Calculated properties

hydrogen interstitial near the heterointerface of an amorphous HfO₂ film on amorphous In₂O₃, 2.1 Å deep in amorphous HfO₂ measured from interface 1, site bonded to 1 O for charge +1 and to 2 Hf + 1 In for charge -1, Fermi level at the VBM of amorphous In₂O₃, H₂ molecules as reservoir by HSE (remark: one site in one model; not checked against measurements) → formation energy, charge state +1 -3.40 eV
7 at.% F-doped silica glass (SiOF) modeled as Si₃₆F₈O₆₈, reaction Si-O + H2S → Si-SH + H-O of one molecule with one Si-O bond, one site chosen for a low TS energy: bond length 1.62 Å, Si under attack bound to 1 F and 3 O, departing O bound to 2 Si, ∠Si–O–Si = 122° by rev-vdW-DF2 on r²SCAN+rVV10 geometries (remark: the same calculation in r2SCAN+rVV10 missed its lab check on reaction energies; the glass is a bond-switching model) → energy of the product minus that of the free molecule plus the empty glass 0.58 eV
homogeneous gas-phase protolytic reaction between In(CH₃)(NH₂)₂ and NH₃ producing In(NH₂)₃ and CH₄ by ωB97X-D3(BJ) → r(In–N) for the bond formed in the first product 2.02 Å, Mayer bond order of the new In-N bond in the first product 1.04, In Hirshfeld charge (first product) 0.70 e, newly formed H–C bond distance in product 2 1.10 Å, Mayer's bond order for the new hydrogen-carbon bond in the second-listed product 1.00
Nb (Im3̄m, #229), Ir on a lattice site by r²SCAN (remark: not checked against measurements) → E_sol(Ir) vs. bulk Ir -1.96 eV
interstitial H near the interface of pseudomorphic Al0.25Ga0.75As on GaAs(001), 5.6 Å into the Al0.25Ga0.75As from interface 1, bonded to 1 As + 1 Ga at charge +1, bonded to 1 Al at charge -1 by HSE (remark: one site in one model; a metastable level; its depth differs with its charge; this method missed its lab check; includes rebonding) → ΔQ between the relaxed geometries of charge states 0 and -1 8.7 amu^½ Å
amorphous In-Ga oxide (In:Ga = 1:5), O atom (neighbours Ga at 1.85 Å (which has 4 O), Ga at 1.87 Å (4 O), Ga at 2.04 Å (5 O); 2.33 Å from the defect) at interstitial H (charge -1; as H on metal; nearest metals Ga at 1.5 Å, Ga at 2.7 Å, Ga at 2.9 Å, In at 3.2 Å and Ga at 3.3 Å) by r²SCAN ΔSCF (remark: not checked against measurements; a learned potential made the glass; usually not the lowest form at this charge; includes a lasting rearrangement of the glass; without the cell's charged background, about 0.2 eV higher per unit of positive charge) → O 1s XPS binding energy shift vs. the mean over O atoms in the defect-free film -0.22 eV
Ni₂Si (Pnma, #62), Si-site Cr by PBEsol on r²SCAN geometries (remark: not checked against measurements) → dissolution energy of Cr with elemental bulk Cr and Si as reference states 2.45 eV
rhombohedral Bi₂Te₃, Ru at an interstitial site, under the most favourable growth conditions for the dopant, Δμ_Ru = -0.34 eV relative to the elemental phase by r²SCAN+rVV10 with HSE06 band edges (remark: a lower state may be missing; not checked against measurements) → charge-state +3 formation energy (EF at the VB maximum) 1.12 eV, charge-state +2 formation energy (EF at the VB maximum) 1.13 eV, charge-state +1 formation energy (EF at the VB maximum) 1.67 eV, charge-state 0 formation energy (EF at the VB maximum) 2.37 eV, charge-state -1 formation energy (EF at the VB maximum) 3.21 eV, charge-state -2 formation energy (EF at the VB maximum) 3.85 eV